Simulation summary

We ran r2SCAN on cubic RuAl (ruthenium aluminide) (Pm-3m) (uniaxial strain ⊥ (100), zero transverse strain) (remark: run without spin, though a magnetic state lies lower at the highest stress) and found that its distance between the Ru-Ru neighbours that the load stretches most (at 15% tensile strain) is 3.428 Å.

We ran r2SCAN on hexagonal Ru (ruthenium) (P63/mmc) (relaxed [0001] tensile loading at a fixed hydrostatic pressure of −2 GPa, stress and strain measured from equilibrium at that pressure) and found that its distance between the Ru-Ru neighbours that the load stretches most (at 0% tensile strain) is 2.646 Å, its distance between the Ru-Ru neighbours that the load stretches most (at 1% tensile strain) is 2.661 Å, its distance between the Ru-Ru neighbours that the load stretches most (at 2.5% tensile strain) is 2.684 Å and its distance between the Ru-Ru neighbours that the load stretches most (at 5% tensile strain) is 2.724 Å.